Calculated properties

amorphous SiO2 slab bearing 4.1 OH per square nanometer of surface, band of the rock of CH3 bonded to C (mixed with the rock of CH3 bonded to N; C-C stretch of CH3 bonded to C; the highest in wavenumber of 3 such; 3 modes per cell) at the reacting site before the step O-H* + O-Hf(NEtMe)3* → (O)2Hf(NEtMe)2* + HNEtMe (earlier: Hf(NEtMe)4 binds at O-H and loses NEtMe as HNEtMe), 1.5 nm² supercell by rev-vdW-DF2 (remark: such values missed their lab check in r2SCAN+rVV10; one small patch, and a learned potential made the glass) -> ω_harm (intensity-weighted mean) 1048 1/cm
clean Mo(110), band of the twist of NH2 bonded to Mo and N (mixed with the rock of NH2 bonded to Mo and N; one mode per cell) at the reacting site after the step N2H4 → NHNH2* + H* (N2H4 dissociates at a bond to H), 1.1 nm² supercell by rev-vdW-DF2 (remark: such values missed their lab check in r2SCAN+rVV10; the product may have lower forms) -> wave number (harmonic) 1188 1/cm
β-Si3N4(0001) with 6.0 NH2 and 6.0 NH per nm², band of the scissor of NH2 bonded to Si (one mode per cell) at the reacting site after the step N-HfCl3* + N2H4 → N-HfCl2(NHNH2)* + HCl (earlier: HfCl4 binds at N-H and loses Cl as HCl), 1.5 nm² cell by rev-vdW-DF2 (remark: such values missed their lab check in r2SCAN+rVV10; the product may have lower forms) -> wave number (harmonic) 1532 1/cm
clean Ru(0001), band of the skeletal bend at C bonded to O and W (mixed with the skeletal bend at C bonded to O, two Ru and W; skeletal bend at W bonded to five C and four Ru; the lower in wavenumber of 2 such; 2 modes per cell) at the reacting site before the step W(CO)5* → W(CO)4* + CO* (earlier: W(CO)6 dissociates at its bond to CO), 1.0 nm² supercell by rev-vdW-DF2 (remark: such values missed their lab check in r2SCAN+rVV10) -> ω_harm (intensity-weighted mean) 357 1/cm
alpha-Ge, H_i-C_Ge pair, at the measured lattice, charge 0, C3v symmetry, local vibrational mode: the 2nd highest of 4, a bend or wag of H across its bond to C, 2-fold degenerate by RPBE -> harmonic vibrational frequency (64-site supercell, single k-point) 897 1/cm
A-type La2O3, H_i-Zr_La pair, charge 0, C1 but nearly Cs symmetry, local vibrational mode: the 3rd highest of 5 by PBEsol at r2SCAN's lattice (remark: the structure may be metastable in r2SCAN) -> harmonic vibrational frequency (70-site supercell, single k-point) 781 1/cm
OH-terminated monoclinic HfO2(001) (7.6 bridging OH nm⁻²), band of the antisymmetric Hf-O stretch of O bonded to three Hf (mixed with the Hf-O stretch of O bonded to two Hf; the 3rd highest in wavenumber of 3 such; one mode per cell) at the reacting site after the step O-H* + (O)2HfCl2* → (O)3HfCl* + HCl (earlier: HfCl4 binds at O-H and loses Cl as HCl, then the grafted group loses Cl as HCl to another O-H; one surface proton had also moved), 1.1 nm² supercell by DFT (PBEsol) (remark: such values missed their lab check in r2SCAN+rVV10; the product may have lower forms) -> wave number (harmonic) 619 1/cm
clean Ir(111), band of the C-H stretch of CH bonded to two C and Ir (2 modes per cell) at the reacting site after the step Pt(MeCp)Me3 → Pt(MeCp)Me2* + Me*, 1.0 nm² supercell by rev-vdW-DF2 (remark: such values missed their lab check in r2SCAN+rVV10; other bonds also changed, which the equation doesn't show; the product may have lower forms) -> ω_harm (intensity-weighted mean) 2947 1/cm